[PBEsol] Sr2Pd2Ag [Immm, #71] (remark: without LO-TO splitting): highest phonon wavenumber at q = 0 (without LO–TO splitting) = 170 1/cm
[PBEsol] YGeTaO6 [P312, #149] (remark: without LO-TO splitting): highest phonon wavenumber at q = 0 (without LO–TO splitting) = 750 1/cm
[PBEsol] Ru4CuGa5 [P4/mmm, #123] (remark: without LO-TO splitting): highest phonon wavenumber at q = 0 (without LO–TO splitting) = 237 1/cm
[r²SCAN+rVV10] CdSiS [P3m1, #156] (remark: without LO-TO splitting): highest phonon wavenumber at q = 0 (without LO–TO splitting) = 520 1/cm